DFT results

single B_ad on bare, dimerized Ge(100) (buckled, p(2×2)) by rev-vdW-DF2 (remark: not checked against measurements; the adatom is metastable, as it's lower once it enters or rearranges the surface) => adsorption energy from the free atom (negative if bound) -3.835 eV
Fe/β-Si3N4(0001) (single adatom, clean surface) by HSE06+D3(BJ)//r2SCAN+rVV10 (remark: the same calculation in r2SCAN+rVV10 missed its lab check on metal adatoms; the surface is metastable, as it has a lower form) => adsorption energy from the free atom (negative if bound) -4.364 eV
isolated Fe adatom on the bare Si–O–Si-reconstructed α-quartz SiO2(0001) slab by rev-vdW-DF2 (remark: the same calculation in r2SCAN+rVV10 missed its lab check on metal adatoms) => adsorption energy from the free atom (negative if bound) -0.194 eV
single Co adatom on the Cu(100) surface whose outermost layer is one-quarter Ru by RPBE (remark: the same calculation in r2SCAN+rVV10 missed its lab check on metal adatoms; the slab's magnetism may be an artefact; the added element's arrangement is assumed) => adsorption energy from the free atom (negative if bound) -3.345 eV
single-atom Ir on H-saturated diamond(111) (one H per top-layer C) by r2SCAN+rVV10 (remark: this method missed its lab check on metal adatoms; it has partly or wholly broken a bond of the surface) => adsorption energy from the free atom (negative if bound) -2.337 eV
a single S adatom on bare InAs(110) by rev-vdW-DF2 (remark: not checked against measurements) => adsorption energy from the free atom (negative if bound) -3.185 eV
a single W adatom on Ir(111) under 1.5% of biaxial compression by DFT-PBEsol (remark: the same calculation in r2SCAN+rVV10 missed its lab check on metal adatoms) => adsorption energy from the free atom (negative if bound) -7.165 eV
P adatom on W(110) by DFT-PBEsol (remark: not checked against measurements) => adsorption energy from the free atom (negative if bound) -6.420 eV
single adatom of Ga on a one-layer-thick WS2 sheet by HSE06+D3(BJ)//r2SCAN+rVV10 (remark: the same calculation in r2SCAN+rVV10 missed its lab check on metal adatoms) => adsorption energy from the free atom (negative if bound) -1.105 eV
a single Mn adatom on Ag(111) under 3% of biaxial compression by DFT-PBEsol (remark: the same calculation in r2SCAN+rVV10 missed its lab check on metal adatoms) => adsorption energy from the free atom (negative if bound) -2.142 eV
lone Pb adatom on TiN(111) with a complete NH adlayer where the next N atoms would sit by rev-vdW-DF2 (remark: the same calculation in r2SCAN+rVV10 missed its lab check on metal adatoms; an idealized termination) => adsorption energy from the free atom (negative if bound) -1.893 eV
single chlorine adatom on a bare GaN(10-10) surface by DFT-PBEsol (remark: not checked against measurements) => adsorption energy from the free atom (negative if bound) -2.684 eV
single S adatom on the bare wurtzite ZnO(10-10) surface by r2SCAN+rVV10 (remark: not checked against measurements) => adsorption energy from the free atom (negative if bound) -2.487 eV
single boron adatom on a bare TaC(100) surface by rev-vdW-DF2 (remark: not checked against measurements) => adsorption energy from the free atom (negative if bound) -4.756 eV
Sn adatom on Rh(110) by r2SCAN+rVV10 (remark: this method missed its lab check on metal adatoms; the slab's magnetism may be an artefact) => adsorption energy from the free atom (negative if bound) -5.559 eV
Ge adatom on Ta(110) by DFT-PBEsol (remark: not checked against measurements) => adsorption energy from the free atom (negative if bound) -5.152 eV